Relaxed structures from a DFT study of interstitial H at the Cd core of the 30° Shockley partial in CdTe (F-43m)

They can include metastable forms and reference structures, such as a clean host or a free molecule. Learned potentials proposed many of the starting structures, and made any amorphous part.

The defect in the dipole's cell (Cd288HTe288, charge +1), relaxed in r2SCAN:
577
Lattice="24.8616 -22.7179 1.0841 23.4425 22.7179 -1.3517 0 0 18.5481" pbc="T T T"
Cd 33.178 11.884 -0.667
Te 14.415 10.793 -0.644
Te 30.518 10.898 -0.551
Te 19.811 7.061 -0.489
Te 27.884 7.099 -0.457
Cd 30.536 8.078 -0.529
Te 22.477 10.85 -0.484
Cd 17.097 11.739 -0.539
Cd 25.153 11.809 -0.486
Te 17.138 14.606 -0.522
Te 25.174 14.647 -0.457
Cd 19.831 15.549 -0.457
Cd 27.851 15.623 -0.503
Cd 27.946 4.272 -0.362
Cd 22.484 8.005 -0.45
Te 19.917 18.401 -0.351
Te 27.897 18.454 -0.417
Cd 22.61 19.382 -0.355
Te 30.873 -0.504 -0.145
Cd 17.443 0.377 -0.06
Cd 25.504 0.479 -0.143
Cd 33.472 0.538 -0.122
Te 20.35 -4.245 0.123
Cd 23.004 -3.304 0.056
Cd 31.08 -3.342 0.107
Te 36.636 -4.216 0.23
Te 17.762 -8.028 0.343
Cd 15.038 -3.239 0.34
Cd 36.59 -7.114 0.352
Cd 12.415 -7.066 0.614
Cd 39.347 -3.358 0.649
Te 9.737 -8.024 0.732
Te 12.396 -4.273 0.689
Cd 7.137 -3.274 0.849
Te 39.593 -0.489 0.913
Te 47.597 -0.492 0.861
Cd 44.959 0.481 0.93
Te 7.232 -0.442 0.965
Cd 4.6 0.508 1.089
Te 4.87 3.341 1.327
Cd 7.594 4.256 1.337
Cd 39.956 4.396 1.328
Te 7.652 7.112 1.441
Te 39.929 7.193 1.407
Cd 37.235 0.78 1.572
Te 13.116 3.179 1.616
Te 37.253 3.529 1.639
Cd 10.371 7.972 1.554
Cd 34.535 8.147 1.623
Te 34.531 10.952 1.642
Cd 13.069 11.772 1.649
Te 15.765 7.028 1.742
Cd 15.775 4.16 1.785
Te 31.899 7.128 1.782
Cd 18.442 7.969 1.825
Te 18.449 10.829 1.787
Te 26.503 10.874 1.83
Cd 21.13 11.773 1.836
Cd 29.17 11.848 1.771
Te 29.181 14.674 1.808
Te 21.26 3.307 1.931
Cd 31.927 4.312 1.86
Te 23.856 7.086 1.874
Cd 26.521 8.041 1.859
Te 21.162 14.623 1.862
Cd 23.846 15.585 1.867
Cd 26.594 19.41 1.914
Cd 13.595 0.306 1.985
Te 29.308 3.302 1.957
Cd 23.92 4.249 1.962
Te 23.909 18.426 1.959
Te 26.869 -0.484 2.18
Te 34.872 -0.495 2.188
Cd 21.498 0.48 2.166
Cd 29.51 0.48 2.159
Te 18.866 -0.482 2.253
Cd 24.406 -18.435 2.444
Te 24.375 -4.25 2.376
Te 32.49 -4.263 2.43
Cd 18.996 -3.304 2.445
Cd 27.037 -3.316 2.364
Te 21.717 -19.41 2.518
Te 24.471 -15.6 2.528
Cd 27.159 -14.653 2.501
Te 27.173 -11.809 2.523
Cd 29.858 -10.886 2.539
Te 21.778 -8.021 2.54
Te 29.846 -8.033 2.492
Cd 24.446 -7.084 2.48
Cd 32.527 -7.129 2.55
Cd 35.172 -3.361 2.494
Cd 19.177 -14.604 2.623
Te 35.245 -11.869 2.623
Cd 21.82 -10.847 2.567
Te 16.363 -4.28 2.624
Te 19.144 -11.79 2.666
Te 37.953 -8.062 2.669
Cd 16.417 -7.087 2.669
Cd 13.77 -10.838 2.847
Te 13.751 -8.032 2.914
Cd 40.651 -7.159 2.866
Te 40.709 -4.289 2.952
Cd 43.428 -3.36 3.031
Cd 11.122 -3.271 3.035
Cd 8.412 -7.066 3.058
Te 8.439 -4.25 3.148
Te 43.595 -0.511 3.23
Cd 40.991 0.528 3.24
Te 11.187 -0.468 3.327
Cd 8.578 0.54 3.263
Te 3.27 -0.467 3.402
Cd 0.627 0.49 3.457
Te 41.185 3.328 3.627
Te 8.947 3.351 3.663
Cd 38.589 8.136 3.737
Cd 11.718 4.174 3.864
Te 11.702 7.046 3.895
Te 35.901 7.23 3.933
Cd 35.85 4.441 3.966
Te 14.41 10.827 3.98
Cd 33.178 11.888 3.969
Te 17.211 3.281 4.145
Cd 14.398 7.946 4.051
Cd 30.534 8.084 4.097
Te 30.518 10.904 4.083
Cd 17.094 11.76 4.096
Te 17.127 14.627 4.103
Cd 27.856 15.623 4.135
Te 33.283 3.334 4.184
Cd 19.877 4.223 4.242
Te 19.818 7.071 4.156
Te 27.884 7.098 4.176
Cd 22.492 8.009 4.192
Te 22.484 10.852 4.157
Cd 25.159 11.81 4.153
Te 25.178 14.647 4.181
Cd 19.823 15.559 4.177
Te 27.904 18.454 4.221
Te 25.297 3.308 4.29
Cd 27.944 4.27 4.264
Te 19.881 18.411 4.265
Cd 22.581 19.379 4.277
Te 14.901 -0.499 4.496
Te 22.864 -0.474 4.492
Te 30.87 -0.499 4.491
Cd 25.505 0.482 4.48
Cd 33.474 0.534 4.485
Cd 17.521 0.471 4.578
Cd 28.411 -18.438 4.735
Te 28.414 -4.258 4.69
Cd 23.003 -3.303 4.682
Cd 31.084 -3.336 4.726
Te 25.711 -19.395 4.758
Cd 20.433 -18.422 4.843
Te 28.488 -15.593 4.817
Cd 31.189 -14.674 4.848
Cd 25.828 -10.869 4.84
Te 25.799 -8.029 4.802
Cd 28.471 -7.103 4.799
Te 20.355 -4.256 4.762
Te 36.636 -4.217 4.817
Te 20.47 -15.598 4.932
Cd 23.153 -14.64 4.851
Te 23.15 -11.808 4.882
Te 31.21 -11.817 4.859
Cd 33.909 -10.926 4.939
Te 33.913 -8.048 4.87
Cd 20.427 -7.078 4.862
Cd 15.024 -3.276 4.943
Cd 17.801 -10.848 4.993
Te 17.766 -8.035 4.983
Cd 36.594 -7.109 4.962
Te 15.12 -11.776 5.153
Cd 12.418 -7.074 5.25
Te 12.392 -4.272 5.349
Cd 39.342 -3.371 5.261
Te 9.737 -8.019 5.37
Cd 7.145 -3.278 5.48
Te 39.585 -0.494 5.547
Te 47.586 -0.494 5.497
Te 7.25 -0.445 5.589
Cd 44.947 0.477 5.558
Cd 4.615 0.509 5.725
Cd 12.491 0.303 5.826
Te 4.882 3.341 5.964
Cd 7.611 4.25 5.995
Cd 39.955 4.397 5.957
Te 39.927 7.193 6.042
Te 7.658 7.107 6.086
Cd 37.229 0.78 6.195
Te 13.033 3.171 6.182
Cd 10.381 7.95 6.234
Te 37.25 3.53 6.269
Cd 34.534 8.154 6.258
Te 34.532 10.959 6.278
Cd 13.064 11.782 6.281
Cd 15.743 4.069 6.44
Te 15.741 6.969 6.374
Te 31.894 7.146 6.414
Te 18.438 10.815 6.416
Cd 29.174 11.843 6.411
Te 29.18 14.668 6.446
Cd 31.911 4.334 6.473
Te 23.864 7.085 6.514
Cd 18.409 7.948 6.463
Cd 26.528 8.039 6.495
Te 26.506 10.872 6.469
Cd 21.119 11.765 6.471
Te 21.156 14.618 6.492
Cd 23.841 15.583 6.502
Cd 26.59 19.407 6.546
Te 21.272 3.305 6.575
Te 29.3 3.307 6.59
Cd 23.93 4.248 6.603
Te 23.901 18.425 6.584
Te 26.855 -0.48 6.813
Te 34.864 -0.489 6.82
Cd 21.512 0.476 6.8
Cd 29.494 0.485 6.782
Te 18.88 -0.475 6.887
Te 24.354 -4.254 7.01
Cd 35.174 -3.361 7.05
Cd 27.007 -3.312 6.974
Cd 24.4 -18.436 7.08
Cd 27.156 -14.653 7.135
Te 29.84 -8.033 7.123
Cd 24.443 -7.087 7.117
Te 32.485 -4.255 7.066
Cd 18.985 -3.301 7.068
Te 21.712 -19.414 7.152
Te 24.468 -15.601 7.163
Te 27.171 -11.809 7.158
Cd 29.856 -10.888 7.17
Cd 21.818 -10.849 7.205
Te 21.775 -8.023 7.182
Cd 32.517 -7.121 7.156
Cd 19.176 -14.605 7.259
Te 35.248 -11.884 7.265
Te 19.143 -11.792 7.304
Te 37.945 -8.051 7.298
Cd 16.419 -7.071 7.299
Te 16.353 -4.268 7.256
Cd 13.771 -10.832 7.483
Cd 40.647 -7.159 7.5
Te 13.755 -8.027 7.552
Te 40.69 -4.285 7.586
Cd 8.409 -7.068 7.7
Cd 43.416 -3.361 7.663
Cd 11.085 -3.21 7.667
Te 8.427 -4.254 7.789
Te 43.594 -0.512 7.867
Cd 8.645 0.432 7.904
Cd 40.997 0.536 7.85
Te 3.271 -0.469 8.03
Cd 0.626 0.488 8.086
Te 11.234 -0.479 8.159
Te 8.929 3.287 8.311
Te 41.182 3.331 8.259
Cd 38.592 8.142 8.372
Cd 11.702 4.029 8.523
Te 11.708 6.95 8.547
Cd 35.857 4.453 8.592
Te 35.902 7.241 8.568
Te 14.409 10.809 8.6
Cd 33.179 11.885 8.609
Cd 14.38 7.926 8.67
Cd 30.538 8.078 8.743
Te 30.519 10.899 8.725
Cd 17.092 11.751 8.726
Te 17.127 14.622 8.732
Te 17.199 3.232 8.788
Te 33.269 3.389 8.808
Te 19.813 7.061 8.784
Te 27.886 7.1 8.817
Cd 22.487 8.004 8.825
Te 22.48 10.85 8.79
Cd 25.156 11.807 8.788
Te 25.175 14.646 8.816
Cd 19.825 15.555 8.808
Cd 27.853 15.621 8.771
Te 25.302 3.306 8.933
Cd 19.848 4.208 8.869
Cd 27.947 4.273 8.903
Te 19.887 18.409 8.888
Te 27.898 18.453 8.856
Cd 22.587 19.38 8.906
Te 14.862 -0.549 8.958
Te 22.86 -0.474 9.137
Te 30.854 -0.498 9.116
Cd 25.503 0.479 9.124
Cd 33.427 0.604 9.056
Cd 17.445 0.377 9.216
Te 28.35 -4.274 9.313
Cd 23.002 -3.304 9.328
Cd 30.991 -3.342 9.314
Te 25.709 -19.397 9.391
Cd 28.409 -18.441 9.366
Te 25.794 -8.036 9.439
Cd 28.469 -7.119 9.434
Te 20.348 -4.245 9.398
Te 36.646 -4.223 9.419
Cd 20.432 -18.422 9.477
Te 28.481 -15.595 9.451
Cd 31.178 -14.673 9.48
Cd 23.152 -14.644 9.488
Te 23.147 -11.812 9.519
Te 31.202 -11.815 9.495
Cd 25.825 -10.875 9.476
Te 33.897 -8.054 9.485
Cd 20.423 -7.068 9.5
Te 20.469 -15.599 9.569
Cd 33.902 -10.935 9.566
Cd 17.801 -10.839 9.629
Te 17.762 -8.026 9.617
Cd 36.57 -7.14 9.592
Cd 15.042 -3.239 9.616
Te 15.121 -11.77 9.789
Cd 12.417 -7.065 9.888
Cd 39.362 -3.328 9.899
Te 9.739 -8.023 10.007
Te 12.399 -4.272 9.964
Cd 7.138 -3.274 10.123
Te 47.589 -0.493 10.131
Te 39.609 -0.475 10.185
Te 7.232 -0.442 10.238
Cd 44.951 0.481 10.191
Cd 4.599 0.507 10.362
Te 4.87 3.34 10.601
Cd 7.594 4.254 10.611
Cd 39.953 4.401 10.589
Te 7.652 7.11 10.714
Te 39.928 7.197 10.678
Cd 37.252 0.797 10.778
Cd 10.371 7.967 10.827
Te 13.117 3.181 10.889
Te 37.245 3.542 10.902
Cd 34.537 8.149 10.901
Te 34.532 10.954 10.919
Cd 13.076 11.748 10.907
Cd 34.723 -3.116 11.045
Te 15.763 7.035 11.008
Cd 29.172 11.846 11.047
Cd 15.775 4.164 11.056
Cd 31.92 4.324 11.141
Te 23.858 7.086 11.15
Te 31.898 7.137 11.061
Cd 18.441 7.972 11.095
Cd 26.523 8.04 11.134
Te 18.446 10.834 11.051
Te 26.505 10.873 11.106
Cd 21.128 11.776 11.106
Te 21.159 14.627 11.127
Te 29.181 14.672 11.083
Cd 23.845 15.587 11.137
Te 21.263 3.307 11.206
Te 29.303 3.311 11.233
Cd 23.923 4.248 11.238
Te 23.899 18.428 11.219
Cd 26.587 19.409 11.182
Cd 13.595 0.308 11.259
Te 34.819 -0.351 11.426
Cd 21.502 0.48 11.442
Cd 29.492 0.492 11.412
Te 18.869 -0.481 11.529
Te 26.861 -0.483 11.455
Cd 27.023 -3.314 11.643
Cd 24.402 -18.437 11.716
Te 24.365 -4.252 11.653
Te 32.339 -4.307 11.684
Cd 19.001 -3.303 11.723
Te 21.712 -19.411 11.787
Te 24.467 -15.602 11.802
Cd 27.155 -14.658 11.774
Te 27.165 -11.814 11.796
Cd 29.85 -10.898 11.811
Cd 21.819 -10.848 11.841
Te 21.777 -8.022 11.815
Te 29.833 -8.042 11.766
Cd 32.528 -7.195 11.794
Cd 24.444 -7.086 11.755
Cd 19.177 -14.603 11.895
Te 35.244 -11.871 11.895
Te 19.143 -11.789 11.939
Te 37.967 -8.073 11.907
Cd 16.418 -7.086 11.945
Te 16.366 -4.279 11.9
Cd 13.772 -10.837 12.122
Cd 40.669 -7.167 12.139
Te 13.752 -8.031 12.189
Te 40.714 -4.287 12.205
Cd 8.412 -7.066 12.334
Cd 43.445 -3.358 12.292
Cd 11.123 -3.271 12.309
Te 8.439 -4.25 12.423
Te 43.604 -0.511 12.504
Cd 8.578 0.539 12.537
Cd 41.015 0.551 12.509
Te 11.187 -0.468 12.6
Te 3.266 -0.468 12.673
Cd 0.623 0.488 12.726
Te 8.947 3.349 12.937
Te 41.182 3.344 12.895
Cd 38.592 8.135 13.012
H 36.342 -3.805 13.073
Cd 11.717 4.173 13.138
Cd 35.86 4.437 13.248
Te 11.7 7.045 13.17
Te 35.904 7.226 13.209
Cd 33.179 11.888 13.246
Cd 14.399 7.94 13.322
Te 14.409 10.823 13.251
Te 17.21 3.284 13.417
Te 19.816 7.073 13.427
Cd 30.536 8.081 13.382
Te 22.48 10.855 13.428
Te 30.519 10.902 13.361
Cd 17.096 11.749 13.367
Cd 25.156 11.811 13.425
Te 17.137 14.62 13.372
Cd 19.835 15.56 13.449
Cd 27.853 15.623 13.408
Te 33.283 3.349 13.467
Cd 19.876 4.225 13.515
Cd 27.944 4.272 13.547
Te 27.885 7.099 13.454
Cd 22.49 8.011 13.465
Te 25.175 14.649 13.453
Te 19.889 18.413 13.532
Te 27.898 18.454 13.49
Cd 22.59 19.379 13.545
Te 25.299 3.307 13.568
Te 14.901 -0.499 13.77
Te 22.867 -0.475 13.77
Te 30.842 -0.481 13.767
Cd 25.508 0.482 13.765
Cd 33.426 0.559 13.816
Cd 17.521 0.473 13.851
Te 25.707 -19.397 14.03
Cd 28.408 -18.442 14.008
Te 20.361 -4.255 14.041
Te 28.401 -4.262 13.97
Cd 23.009 -3.303 13.968
Cd 31.049 -3.296 14.044
Cd 20.436 -18.417 14.113
Te 28.483 -15.597 14.091
Cd 31.185 -14.685 14.122
Cd 23.153 -14.639 14.125
Te 31.198 -11.827 14.135
Cd 25.827 -10.869 14.115
Te 33.887 -8.07 14.15
Te 25.8 -8.029 14.077
Cd 20.428 -7.078 14.138
Cd 28.473 -7.108 14.083
Te 20.47 -15.594 14.206
Te 23.149 -11.807 14.157
Cd 33.898 -10.959 14.216
Cd 15.024 -3.276 14.217
Cd 17.802 -10.848 14.268
Te 17.767 -8.035 14.258
Cd 36.614 -7.384 14.258
Te 15.121 -11.777 14.428
Cd 12.418 -7.075 14.525
Te 36.877 -4.415 14.535
Te 9.736 -8.019 14.645
Te 12.393 -4.272 14.623
Cd 39.599 -3.33 14.604
Cd 7.14 -3.279 14.752
Te 39.627 -0.473 14.83
Te 47.591 -0.494 14.771
Cd 44.955 0.483 14.835
Te 7.248 -0.446 14.861
Cd 4.613 0.507 14.997
Cd 12.49 0.303 15.1
Te 4.879 3.34 15.237
Cd 39.96 4.396 15.238
Cd 7.609 4.247 15.269
Te 39.929 7.192 15.318
Te 7.656 7.104 15.361
Cd 37.258 0.772 15.493
Te 13.032 3.17 15.457
Cd 10.379 7.945 15.511
Cd 34.536 8.148 15.537
Te 37.257 3.52 15.55
Te 15.739 6.969 15.649
Te 34.532 10.953 15.554
Cd 13.076 11.726 15.581
Cd 15.741 4.068 15.713
Te 31.898 7.135 15.697
Cd 18.407 7.945 15.736
Te 18.436 10.812 15.69
Te 26.503 10.873 15.742
Cd 21.118 11.765 15.744
Cd 29.171 11.844 15.685
Te 29.177 14.669 15.72
Te 21.27 3.306 15.848
Cd 31.923 4.322 15.781
Te 23.861 7.086 15.787
Cd 26.525 8.041 15.771
Te 21.157 14.619 15.767
Cd 23.842 15.584 15.776
Cd 26.591 19.407 15.819
Te 29.305 3.309 15.873
Cd 23.928 4.249 15.878
Te 23.902 18.427 15.858
Te 26.861 -0.484 16.096
Te 34.873 -0.475 16.097
Cd 21.512 0.477 16.076
Cd 29.493 0.491 16.091
Te 18.88 -0.475 16.16
Te 24.371 -4.251 16.293
Te 32.475 -4.269 16.336
Cd 18.985 -3.301 16.343
Cd 27.03 -3.317 16.283
Te 21.711 -19.409 16.425
Cd 24.401 -18.435 16.353
Te 24.468 -15.6 16.438
Cd 27.156 -14.653 16.41
Te 27.17 -11.808 16.433
Te 29.845 -8.033 16.403
Cd 24.446 -7.085 16.395
Cd 19.178 -14.605 16.535
Te 35.244 -11.889 16.547
Cd 29.856 -10.889 16.451
Cd 21.82 -10.847 16.481
Te 21.778 -8.022 16.457
Cd 32.527 -7.142 16.472
Te 16.353 -4.269 16.531
Cd 35.102 -3.295 16.536
Te 19.144 -11.791 16.58
Te 37.976 -8.105 16.628
Cd 16.418 -7.072 16.574
Cd 13.772 -10.835 16.758
Te 13.755 -8.029 16.827
Cd 40.679 -7.189 16.783
Te 40.785 -4.316 16.937
Cd 11.082 -3.21 16.94
Cd 8.406 -7.067 16.974
Cd 43.493 -3.358 16.967
Te 8.423 -4.254 17.062
Te 43.612 -0.509 17.147
Cd 8.643 0.431 17.177
Cd 41.015 0.538 17.171
Te 3.273 -0.469 17.305
Te 11.232 -0.48 17.432
Cd 0.629 0.49 17.362
Te 41.189 3.336 17.541
Te 8.928 3.285 17.586
Cd 38.59 8.136 17.65
Cd 11.701 4.026 17.798
Te 11.707 6.946 17.824
Te 35.903 7.225 17.844
Cd 35.856 4.436 17.882
Cd 14.382 7.913 17.954
Te 17.197 3.232 18.062
Te 33.286 3.333 18.098
Cd 19.846 4.209 18.143
Te 14.859 -0.55 18.231
Te 25.301 3.305 18.207
Te 22.861 -0.474 18.412
Cd 28.41 -18.439 18.64
Te 28.413 -4.262 18.605
Te 25.709 -19.395 18.665
Te 28.483 -15.594 18.726
Te 25.803 -8.029 18.714
Cd 28.477 -7.107 18.718
Cd 20.439 -18.42 18.756
Te 20.472 -15.596 18.845
Cd 31.18 -14.67 18.756
Cd 23.156 -14.64 18.764
Te 23.152 -11.808 18.794
Te 31.207 -11.812 18.771
Cd 25.83 -10.869 18.754
Cd 33.905 -10.919 18.848
Te 33.91 -8.042 18.79
Cd 20.423 -7.068 18.775
Cd 17.8 -10.842 18.904
Te 15.121 -11.776 19.064
